Compound	Case	Method	Result
gas-phase ligand exchange ScCl3 + Si(CH3)3(N(CH3)2) → Sc(N(CH3)2)Cl2 + SiCl(CH3)3	-	ωB97X-D3(BJ)	Sc-N distance (new bond in the first product) 1.93 Å; Sc-N Mayer bond order (new bond in the first product) 1.08; Hirshfeld charge on the Sc in the first product 0.68 e; Si-Cl distance (new bond in the second product) 2.08 Å; Si-Cl Mayer bond order (new bond in the second product) 1.09; Hirshfeld charge on the Si in the second product 0.39 e
gas-phase ligand exchange Sc(Me-amd)Cp2 + BH3 → ScHCp2 + BH2N(C(CH3)(NCH3))(CH3)	Me-amd: N,N'-dimethylacetamidinate	ωB97X-D3(BJ)	Sc-N distance (reacting bond in the first reactant) 2.18 Å; Sc-N Mayer bond order (reacting bond in the first reactant) 1.16; Hirshfeld charge on the Sc in the first reactant 0.42 e; B-H distance (reacting bond in the second reactant) 1.20 Å; B-H Mayer bond order (reacting bond in the second reactant) 0.98; Hirshfeld charge on the B in the second reactant 0.18 e
TS2 for Sc–N cleavage in Sc(OH)F(H2O)-NHSc(OH)2(H2O) (ScN cluster model) by F⁻ in water	3 further explicit waters, etchant at 1 mol/L, a path on which the metal first binds the new group; at this point: Sc-N breaks and H transfer	B3LYP-D4/C-PCM	Sc-N distance (bond to the leaving group) 2.805 Å; magnitude of the imaginary frequency 134 cm-1
reaction intermediate for aqueous-phase cleavage of Sc-N in Sc(OH)F(H2O)-NHSc(OH)2(H2O) by HF together with H3O⁺, as a cluster model of ScN	3 further explicit waters, etchant at 1 mol/L, its parts already together, a path on which the metal first binds the new group; at this point: with the bond whole and a new group other than water on the metal	B3LYP-D4/C-PCM	Sc-N distance (bond to the leaving group) 2.183 Å